Computed values

A sheet of InGaSe3 (space group P21/m) (1 layer) was studied in GAM (remark: doubtful), where its valence band maximum below the vacuum level equals 5.66 eV.
Within PBEsol, the (001) surface plane of monoclinic LaAl3O6 (space group C2/c) (10.9 Å thick film) is found to have a valence band maximum below the vacuum level of 5.99 eV.
The (100) surface plane of tetragonal Tl2ZnF4 (space group I4/mmm) (10.3 Å thick film) was studied in HSE06, where its valence band maximum below the vacuum level equals 6.88 eV.
The (11-20) surface plane of trigonal MgCuAs (space group P3m1) (4.1 Å thick film) was studied in PBEsol, where its valence band maximum below the vacuum level equals 4.67 eV.
An atomically thin sheet of kaolinite (H4Al2Si2O9) (1 layer thick) was studied in PBEsol+D3(BJ) (remark: doubtful), where its valence band maximum below the vacuum level equals 8.05 eV.
In the lab, AgCl (Fm-3m) shows an ionisation energy of 6 eV (photoemission threshold). The (11-20) surface plane of rhombohedral AgCl (space group R3m) (4.2 Å thick film) was studied in PBEsol, where its valence band maximum below the vacuum level equals 6.07 eV.
The (110) surface plane of monoclinic Ba4SbBr5 (space group C2/m) (14.2 Å thick film) was studied in PBEsol, where its valence band maximum below the vacuum level equals 3.91 eV.
An atomically thin sheet of monoclinic HfSSe (space group P21/m) (2-layer) was studied in HSEsol, where its valence band maximum below the vacuum level equals 6.36 eV.
Within LDA, the (11-20) surface plane of rhombohedral In5N2PAs2 (space group R3m) (7.9 Å thick film) is found to have a valence band maximum below the vacuum level of 5.27 eV.
The (11-20) surface of Hg2Zn3SeTe4 (space group R3m) (4.4 Å film) was studied in PBEsol, where its valence band maximum below the vacuum level equals 5.31 eV.
An atomically thin sheet of monoclinic W2Mo3S2Se8 (space group Cm) (1 layer thick) was studied in HSE12s, where its valence band maximum below the vacuum level equals 5.73 eV.
The (100) surface plane of orthorhombic FrCuO2 (space group Cmcm) (13.7 Å thick film) was studied in r2SCAN, where its valence band maximum below the vacuum level equals 3.68 eV.
The (010) surface of Cs2AgCuO4 (space group Amm2) (13.0 Å film) was studied in PBEsol, where its valence band maximum below the vacuum level equals 3.74 eV.
Within LDA, the (101) surface plane of tetragonal Na2PdH4 (space group I4/mmm) (12.3 Å thick film) is found to have a valence band maximum below the vacuum level of 5.24 eV.
Within PBEsol, the (010) surface plane of orthorhombic ordered Cd0.75Hg0.25S (space group Pmn21) (14.3 Å thick film) is found to have a valence band maximum below the vacuum level of 5.86 eV.
Within PBEsol, the (11-20) surface plane of hexagonal KZnP (space group P-6m2) (8.1 Å thick film) is found to have a valence band maximum below the vacuum level of 3.58 eV.
The (11-20) surface of BeZn2Se2Te (space group P3m1) (8.0 Å film) was studied in r2SCAN, where its valence band maximum below the vacuum level equals 5.88 eV.
The (110) surface plane of orthorhombic In3As2Sb (space group Cmc21) (8.6 Å thick film) was studied in LDA, where its valence band maximum below the vacuum level equals 5.05 eV.
Within LDA, the (010) surface plane of orthorhombic GeSi5 (space group Pmn21) (slab thickness 11.6 Å, H-passivated) is found to have a valence band maximum below the vacuum level of 4.78 eV.
Within r2SCAN, the (001) surface plane of monoclinic SrOsO3 (space group C2/m) (12.3 Å thick film) is found to have a valence band maximum below the vacuum level of 4.28 eV.
Within TASK, the (11-20) surface of CuHfNS (space group R-3m) (9.0 Å film) is found to have a valence band maximum below the vacuum level of 4.90 eV.
The (11-20) surface plane of rhombohedral AlB3N4 (space group R3m) (5.4 Å thick film) was studied in WC, where its valence band maximum below the vacuum level equals 5.58 eV.
The (0001) surface plane of rhombohedral Ag2ZrCl6 (space group R-3) (11.7 Å thick film) was studied in r2SCAN, where its valence band maximum below the vacuum level equals 7.12 eV.
The (11-20) surface plane of rhombohedral ordered CdS0.5Te0.5 (space group R3m) (6.5 Å thick film) was studied in r2SCAN, where its valence band maximum below the vacuum level equals 5.75 eV.
Within HSE06, the (001) surface plane of cubic NaMoF6 (space group Fm-3m) (8.4 Å thick film) is found to have a valence band maximum below the vacuum level of 7.35 eV.
Within HSE06, the (100) surface plane of tetragonal Zn2GaPN4 (space group I-4) (4.5 Å thick film) is found to have a valence band maximum below the vacuum level of 6.09 eV.
The (11-20) surface plane of rhombohedral ZnAlPS (space group R3m) (13.4 Å thick film) was studied in r²SCAN+D3(BJ)-ATM, where its valence band maximum below the vacuum level equals 6.07 eV.
The (100) surface of B3N2P (space group I-4m2) (8.3 Å film) was studied in HISS, where its valence band maximum below the vacuum level equals 5.44 eV.
Within r²SCAN+D3(BJ)-ATM, the (11-20) surface plane of rhombohedral MgCdZn2Te4 (space group R3m) (6.6 Å thick film) is found to have a valence band maximum below the vacuum level of 5.59 eV.
Within SOGGA, the (110) surface plane of monoclinic Cu2HfS3 (space group C2/m) (7.2 Å thick film) is found to have a valence band maximum below the vacuum level of 5.29 eV.
The (100) surface plane of orthorhombic MgLaNO (space group Pca21) (14.2 Å thick film) was studied in HISS, where its valence band maximum below the vacuum level equals 4.19 eV.
Within PBEsol, the (11-20) surface plane of rhombohedral KGdS2 (space group R-3m) (4.0 Å thick film) is found to have a valence band maximum below the vacuum level of 5.05 eV.